First-principles data

With HSE06 on r2SCAN geometries, we obtain for the recoil ejection of HfF2 from the surface of monoclinic HfO<sub>2</sub>(-111), initially bare, with O replaced by 2 F at 0.8 per nm² (outward-normal kick to the whole HfF<sub>2</sub> group incl. shared ligands, 5 Hf-O and 3 F-Hf bonds to the surface, Hf 1.23 Å below the highest atom, 1.31 nm² cell, 0 K) (remark: not checked against measurements) an unrelaxed removal energy of neutral HfF<sub>2</sub> (all atoms fixed) of 21.72 eV.